DFT results

When Ba2GeSb4S10 (P4_2/mbc) is calculated with r2SCAN+rVV10, the electron DOS effective mass is 0.45 m₀, the effective density of states in the conduction band at room temperature is 7.4e+18 per cm³, the energy separation to the next conduction band is 0.23 eV, the m_h* is 1.1 m₀, the DOS effective mass m*_DOS (holes) is 0.99 m₀ and the valence band effective density of states N_v at room temperature is 2.5e+19 per cm³.

When C4H12N2O10P2V2 (P21/c) is calculated with r2SCAN+U+rVV10, the electron DOS effective mass is 23 m₀, the effective density of states in the conduction band at room temperature is 2.7e+21 per cm³, the gap to the next-higher conduction band in the same spin channel is 0.00 eV, the m_h* is 10 m₀, the in-plane hole effective mass is 6.9 m₀ and the DOS effective mass m*_DOS (holes) is 11 m₀.

We ran r²SCAN on CuU2Si2O10(OH)2·6H2O (P-1) and found that its electron DOS effective mass is 11 m₀, its effective density of states in the conduction band at room temperature is 9.2e+20 per cm³, its gap to the next-higher conduction band in the same spin channel is 0.20 eV, its absolute energy difference between the majority- and minority-spin conduction band edges is 0.23 eV, its DOS effective mass m*_DOS (holes) is 15 m₀ and its valence band effective density of states N_v at room temperature is 1.5e+21 per cm³.

We ran r²SCAN on CaGeO3 (R-3) and found that its electron DOS effective mass is 0.43 m₀, its effective density of states in the conduction band at room temperature is 7.1e+18 per cm³, its energy separation to the next conduction band is 2.45 eV, its m_h* is 3.5 m₀, its DOS effective mass m*_DOS (holes) is 16 m₀ and its valence band effective density of states N_v at room temperature is 1.6e+21 per cm³.

We ran r2SCAN+rVV10 on C8H20AuClN4O2 (C2/c) and found that its electron DOS effective mass is 5.0 m₀, its effective density of states in the conduction band at room temperature is 2.8e+20 per cm³, its energy separation to the next conduction band is 0.00 eV, its m_h* is 8.8 m₀, its DOS effective mass m*_DOS (holes) is 10 m₀ and its valence band effective density of states N_v at room temperature is 8.1e+20 per cm³.

We ran r²SCAN on Ba3Sc2AmO9 (P-3m1) and found that its electron DOS effective mass is 6.0 m₀, its effective density of states in the conduction band at room temperature is 3.7e+20 per cm³, its gap to the next-higher conduction band in the same spin channel is 0.97 eV, its m_h* is 2.9 m₀, its DOS effective mass m*_DOS (holes) is 2.8 m₀ and its valence band effective density of states N_v at room temperature is 1.2e+20 per cm³.

We ran r²SCAN on Rb5PuO6 (C2/m) and found that its electron DOS effective mass is 16 m₀, its effective density of states in the conduction band at room temperature is 1.6e+21 per cm³, its gap to the next-higher conduction band in the same spin channel is 0.00 eV, its absolute energy difference between the majority- and minority-spin conduction band edges is 0.17 eV, its m_h* is 5.0 m₀ and its DOS effective mass m*_DOS (holes) is 6.9 m₀.

We ran r²SCAN on MgP4O11 (P21/c) and found that its electron DOS effective mass is 0.57 m₀, its effective density of states in the conduction band at room temperature is 1.1e+19 per cm³, its energy separation to the next conduction band is 0.10 eV, its m_h* is 5.4 m₀, its DOS effective mass m*_DOS (holes) is 10 m₀ and its valence band effective density of states N_v at room temperature is 7.9e+20 per cm³.

We ran r2SCAN+rVV10 on TlAcCl (R-3m) and found that its electron DOS effective mass is 0.57 m₀, its effective density of states in the conduction band at room temperature is 1.1e+19 per cm³, its energy separation to the next conduction band is 0.55 eV, its m_h* is 2.0 m₀, its DOS effective mass m*_DOS (holes) is 3.6 m₀ and its valence band effective density of states N_v at room temperature is 1.7e+20 per cm³.

When K2Tl2S3 (C2/m) is calculated with r2SCAN+rVV10, the electron DOS effective mass is 1.2 m₀, the effective density of states in the conduction band at room temperature is 3.1e+19 per cm³, the energy separation to the next conduction band is 0.96 eV, the m_h* is 0.93 m₀, the DOS effective mass m*_DOS (holes) is 2.6 m₀ and the valence band effective density of states N_v at room temperature is 1.1e+20 per cm³.

We ran r2SCAN+U+rVV10 on RbCoBr4 (I4_1/amd) and found that its electron DOS effective mass is 12 m₀, its effective density of states in the conduction band at room temperature is 1e+21 per cm³, its gap to the next-higher conduction band in the same spin channel is 0.16 eV, its m_h* is 5.2 m₀, its DOS effective mass m*_DOS (holes) is 7.1 m₀ and its valence band effective density of states N_v at room temperature is 4.8e+20 per cm³.

When Cu2FeSiS4 (I-42m) is calculated with r²SCAN, the electron DOS effective mass is 4.1 m₀, the effective density of states in the conduction band at room temperature is 2.1e+20 per cm³, the gap to the next-higher conduction band in the same spin channel is 0.40 eV, the m_h* is 6.0 m₀, the DOS effective mass m*_DOS (holes) is 11 m₀ and the valence band effective density of states N_v at room temperature is 9.1e+20 per cm³.

When NbF5 (Pnma) is calculated with r2SCAN+rVV10, the electron DOS effective mass is 13 m₀, the effective density of states in the conduction band at room temperature is 1.1e+21 per cm³, the energy separation to the next conduction band is 0.00 eV, the m_h* is 22 m₀, the DOS effective mass m*_DOS (holes) is 32 m₀ and the valence band effective density of states N_v at room temperature is 4.6e+21 per cm³.

When KSr2Cr2F11 (I4/mmm) is calculated with r2SCAN+U, the electron DOS effective mass is 4.0 m₀, the effective density of states in the conduction band at room temperature is 2e+20 per cm³, the gap to the next-higher conduction band in the same spin channel is 0.10 eV, the m_h* is 18 m₀, the DOS effective mass m*_DOS (holes) is 14 m₀ and the valence band effective density of states N_v at room temperature is 1.3e+21 per cm³.

We ran r2SCAN+rVV10 on K4La3UTe8 (R-3m) and found that its electron DOS effective mass is 0.50 m₀, its effective density of states in the conduction band at room temperature is 8.8e+18 per cm³, its gap to the next-higher conduction band in the same spin channel is 0.02 eV, its absolute energy difference between the majority- and minority-spin conduction band edges is 0.13 eV, its m_h* is 21 m₀ and its DOS effective mass m*_DOS (holes) is 9.2 m₀.

We ran r2SCAN+rVV10 on K2CeErSe4 (P2/m) and found that its electron DOS effective mass is 1.1 m₀, its effective density of states in the conduction band at room temperature is 3e+19 per cm³, its gap to the next-higher conduction band in the same spin channel is 0.01 eV, its absolute energy difference between the majority- and minority-spin conduction band edges is 0.09 eV, its DOS effective mass m*_DOS (holes) is 15 m₀ and its valence band effective density of states N_v at room temperature is 1.5e+21 per cm³.

We ran r2SCAN+rVV10 on Sr2PI (R-3m) and found that its electron DOS effective mass is 1.1 m₀, its effective density of states in the conduction band at room temperature is 2.8e+19 per cm³, its energy separation to the next conduction band is 1.47 eV, its m_h* is 3.1 m₀, its DOS effective mass m*_DOS (holes) is 5.6 m₀ and its valence band effective density of states N_v at room temperature is 3.3e+20 per cm³.

We ran r²SCAN on BiMnS2Br (C2/m) and found that its electron DOS effective mass is 0.81 m₀, its effective density of states in the conduction band at room temperature is 1.8e+19 per cm³, its gap to the next-higher conduction band in the same spin channel is 0.35 eV, its m_h* is 0.98 m₀, its DOS effective mass m*_DOS (holes) is 2.1 m₀ and its valence band effective density of states N_v at room temperature is 7.5e+19 per cm³.

We ran r2SCAN+rVV10 on C18H22N4O4 (P-1) and found that its electron DOS effective mass is 4.6 m₀, its effective density of states in the conduction band at room temperature is 2.5e+20 per cm³, its energy separation to the next conduction band is 2.14 eV, its DOS effective mass m*_DOS (holes) is 23 m₀, its valence band effective density of states N_v at room temperature is 2.8e+21 per cm³ and its VB1–VB2 splitting is 0.00 eV.

We ran r²SCAN on cristobalite-He II (HeSiO2) and found that its electron DOS effective mass is 0.82 m₀, its effective density of states in the conduction band at room temperature is 1.9e+19 per cm³, its energy separation to the next conduction band is 0.53 eV, its m_h* is 1.9 m₀, its DOS effective mass m*_DOS (holes) is 7.7 m₀ and its valence band effective density of states N_v at room temperature is 5.4e+20 per cm³.

We ran r2SCAN+rVV10 on C8H5BrN4 (P2_1/c) and found that its electron DOS effective mass is 8.5 m₀, its effective density of states in the conduction band at room temperature is 6.2e+20 per cm³, its energy separation to the next conduction band is 0.00 eV, its m_h* is 2.7 m₀, its DOS effective mass m*_DOS (holes) is 6.1 m₀ and its valence band effective density of states N_v at room temperature is 3.8e+20 per cm³.

We ran r²SCAN on BiScF6 (R-3) and found that its electron DOS effective mass is 2.3 m₀, its effective density of states in the conduction band at room temperature is 9e+19 per cm³, its energy separation to the next conduction band is 0.11 eV, its m_h* is 1.4 m₀, its DOS effective mass m*_DOS (holes) is 1.4 m₀ and its valence band effective density of states N_v at room temperature is 4.4e+19 per cm³.

We ran r²SCAN on In3Ga5O12 (Ia-3d) and found that its electron DOS effective mass is 0.22 m₀, its effective density of states in the conduction band at room temperature is 2.7e+18 per cm³, its energy separation to the next conduction band is 2.51 eV, its m_h* is 8.0 m₀, its DOS effective mass m*_DOS (holes) is 23 m₀ and its valence band effective density of states N_v at room temperature is 2.8e+21 per cm³.

We ran r²SCAN on BaNd2ZnS5 (I4/mcm) and found that its electron DOS effective mass is 0.53 m₀, its effective density of states in the conduction band at room temperature is 9.7e+18 per cm³, its energy separation to the next conduction band is 0.87 eV, its m_h* is 0.83 m₀, its DOS effective mass m*_DOS (holes) is 0.80 m₀ and its valence band effective density of states N_v at room temperature is 1.8e+19 per cm³.